DFT results

alpha-quartz silicon dioxide in #154, complex of a Zr-for-Si substitution and a vacancy on the O sublattice, charge -1, spin 1/2, about C1 symmetry, nucleus: Si with 4 O at 1.58 to 1.63 Å, 3.27 Å from the atom with the most spin / DD-PBE0 on HSE06 geometries / spin density integrated over the atom's Voronoi cell: 0.006 electrons
reaction Hf(NH2)4(g) + e⁻ → Hf(NH2)3(g) + NH2⁺(g) + 2e⁻ / r2SCAN-D4//ωB97X-D3(BJ) (remark: not checked against measurements) / 0 K thermochemical threshold energy: 15.43 eV
an isolated pair of neutral V and Y atoms, lowest electronic state found, spin-unrestricted / scalar-relativistic r2SCAN / twice the total spin projection (2S_z) at 1.8 Å: 2
AlCl3 on O-terminated TiN(111), with 1 ML O in the next-layer N sites and 1/3 of the O atoms capped by H, coverage 1.08 per nm², intact / rev-vdW-DF2 (remark: not checked against measurements; an idealized termination; counts from the monomer, though the vapour can be largely dimers) / adsorption energy E_ads (negative = exothermic): -2.32 eV
a-Si3N4 with 4.3 NH2/nm² and 4.3 NH/nm², reaction NH2* + FC6H4NH2 → C6H5FN* + NH3, 1.16 nm² cell, gas at 10 Pa / transition-state theory on optB88-vdW//r2SCAN+rVV10 (remark: not checked against measurements; its edge-sharing tetrahedra may be unusually reactive; one patch of a glass that a learned potential made; the slab has a lower form; with estimated vibrations) / kB T² d ln k_des/dT for the gaseous product at 250 °C: 0.52 eV / log10(k_des/s⁻¹) of the gaseous product at 250 °C: 11.2
elementary step SiF3* + * → SiF2* + F* on Mo(111) / rev-vdW-DF2 / r(Si···F) of the scissile bond in the transition structure: 2.43 Å / abs(ν_imag) at the TS, rigid slab: 130 cm⁻¹ / net Bader charge on the adsorbate in the activated complex: -1.17 e / ZPE difference between transition state and initial state: -0.04 eV
gas-phase ion-pair formation e⁻ + TiCp(NH2)3 → TiCp(NH2)2⁺ + NH2⁻ + e⁻ / r2SCAN-D4//ωB97X-D3(BJ) (remark: not checked against measurements) / 0 K thermochemical threshold energy: 8.78 eV
an antiparallel bilayer of PtS2 sliding from AbC AcB to AbC BaC stacking, under a vertical pressure of 4 GPa, sites lettered from the bottom, anions in capitals / DFT (LDA) (remark: not checked against measurements) / lattice constant (fixed at the monolayer value): 3.519 Å / electrostatic potential step change (top − bottom, in vacuum): -363.6 mV / switchable vertical polarization in 2D (half the absolute difference in areal dipole density between the two states): 1.610 pC/m / energy barrier for interlayer sliding: 61.38 meV per unit cell / barrier height per unit area along the sliding path: 5.725 meV Å⁻² / interlayer shear strength: 1401 MPa
hexagonal pentatitanium trisilicide (Ti5Si3) in #193, Cl substituting for Ti in an off-center position, the 4d Ti site / DFT-PBEsol (remark: not checked against measurements) / defect formation energy relative to the lowest-energy Cl site at the Ti-rich limit where a native defect becomes spontaneous: 5.86 eV / defect formation energy relative to the lowest-energy Cl site at the Si-rich limit where a native defect becomes spontaneous: 4.44 eV / ΔEf relative to the most stable Cl site (midpoint chemical potentials): 5.15 eV
gaseous NiMe, name: methylnickel / ωB97M-V//ωB97X-D3(BJ) (remark: a ground state's spin is unsure) / Ni 4s character of the added electron's orbital in the geometry-optimised anion: 44 % / C 2p character of the added electron's orbital in the geometry-optimised anion: 14 % / C 2s character of the added electron's orbital in the geometry-optimised anion: 5 % / Ni 3d character of the added electron's orbital in the geometry-optimised anion: 5 % / proportion of the additional electron's orbital in the relaxed negative ion not described by the free atoms' occupied shells: 31 % / r_rms (added-electron orbital, anion at its optimized geometry): 2.7 Å
dissociation of an isolated NiBr(NH2) molecule into Ni(NH2) and Br⁻ upon capture of a free electron / B2GP-PLYP-D3(BJ)//ωB97X-D3(BJ) (remark: not checked against measurements; spin-contaminated; an electronic state is unsure) / 0 K thermochemical threshold energy: 0.86 eV
Ni2TiIn in Fm-3m, r2SCAN structure / r2SCAN + SOC + Boltzmann transport with a constant mean free path (remark: the same calculation in r2SCAN missed its lab check; the lattice has imaginary phonons at 295 K in one or more functionals; the mean Hall coefficient's sign depends on the scattering that is assumed) / ordinary Hall effect (OHE) coefficient at 295 K (weak field, negative for electrons): -0.023 ×10⁻¹⁰ m³/C